## CaNiO3 (Pm-3m)
HSE results
remark: doubtful
maximum site-projected spin moment: 0.777 Bohr magnetons
isotropic Poisson ratio (VRH): 0.336

## Ba2Sr2Se3Te (Pmmm), (001)-plane biaxial strain: +2%
SevenNet-0 (machine-learned potential) results
V/N: 36.9 Å³ per atom

## Nb5CrC3N3 (P3m1)
HSE results
density of states within about 0.4 eV of the Fermi energy: 0.309 states/eV per atom

## Co2Ni3Al3 (Amm2)
SevenNet-0 (machine-learned potential) results
remark: doubtful: it relaxed to a cell whose proportions differ from the given one's by over 8%
V/N: 11.7 Å³ per atom

## MgCdTe2 (P-3m1)
r²SCAN results
length of lattice vector a: 4.262 angstrom
unit-cell parameter c: 20.93 angstrom
theoretical density: 5.931 g/cc
mean NN distance: 3.009 angstrom

## CuHfO3 (R-3)
GGA-PBEsol results
V/N: 11.2 Å³ per atom

## PtAuF4 (C2/m)
WC results
E_f: -0.83 eV atom⁻¹

## NbW2MoS8 (Pmm2), shear strain of +2.4% between the [001] and [100] directions
rev-vdW-DF2 results
density of states within about 0.4 eV of the Fermi energy: 0.298 states/eV per atom
total energy per atom referenced to zero strain: 2.660 meV atom⁻¹
τ: 1.977 GPa

## NpSe (Pm-3m)
GGA-PBEsol results
calculated E_g: 0.00 eV

## Cu2Ir (Cmcm)
MACE-MPA-0 (machine-learned potential) results
Hill shear modulus: 54.95 GPa
Young's modulus (Voigt–Reuss–Hill average): 150.2 GPa
isotropic Poisson ratio (VRH): 0.367
longitudinal wave velocity of the polycrystalline aggregate: 4.372 km/s
v_t (polycrystal): 2.003 km/s
θ_D from the mean sound velocity: 286.5 K

## CsNaMg2P2 (P4mm)
GGA-PBEsol results
hole eff. mass (directional harmonic avg.): 0.678 m_0
Hill shear modulus: 13.57 GPa
Young's modulus (Voigt–Reuss–Hill average): 34.21 GPa
c11: 71.55 GPa
c12: 3.97 GPa

## Nb2Co8NiGa (P3m1)
r²SCAN results
density of states within about 0.4 eV of the Fermi energy: 1.037 states/eV per atom
spin polarization around the Fermi energy: -40.43 %
maximum site-projected spin moment: 1.844 Bohr magnetons

## W3Pt2Ni (P4/mmm)
GGA-PBEsol results
lowest q = 0 optical phonon frequency ν_opt (minus sign if imaginary): 78.43 1/cm

## Sr3CaO (Pm-3m)
PET-OMat-S (machine-learned potential) results
c11: 28.20 GPa
c12: 32.83 GPa
c44: 25.00 GPa

## MnTeS2 (R-3m), (0001)-plane biaxial strain: +1%
HSE results
calculated E_g: 0.00 eV

## Cu2HfP2 (P-3m1), (0001)-plane biaxial strain: -0.5%
r²SCAN results
remark: without LO-TO splitting
top zone-centre optical mode: 361 1/cm

## AlS (Cmcm), cell parameters taken from GaS
r2SCAN+D3(BJ) results
calculated minimum direct band gap: 2.694 eV

## HgGaBr4 (P-1)
rev-vdW-DF2 results
V/N: 31.2 Å³ per atom

## α-cristobalite GeO2, uniaxial strain ∥ [110]: -1.6%
PBEsol+D3(BJ) results
electron band mass: 0.41 m_0

## LaCdSbS (R-3m)
MACE-MPA-0 (machine-learned potential) results
Hill shear modulus: 9.87 GPa
Young's modulus (Voigt–Reuss–Hill average): 27.68 GPa
c11: 73.15 GPa
c12: 46.77 GPa
c13: 29.24 GPa
c33: 69.39 GPa

## Ga10N8AsP (C222)
PET-MAD-S 1.6 (machine-learned potential) results
V/N: 13.0 Å³ per atom

## Ni5CoPd3Pt (Pmm2)
r²SCAN results
net magnetic moment μ: 0.75 μB per atom

## Fe2ZnSi (P4/mmm)
GGA-PBEsol results
length of lattice vector a: 2.764 angstrom
unit-cell parameter c: 5.743 angstrom
theoretical density: 7.765 g/cc
mean NN distance: 2.386 angstrom
shortest Zn–neighbor distance in the first coordination shell: 2.512 angstrom
largest Zn–ligand distance in the first coordination shell: 2.872 angstrom

## BaB2O4 (R3c), +1% uniaxial strain along [0001]
TASK results
calculated minimum direct band gap: 7.543 eV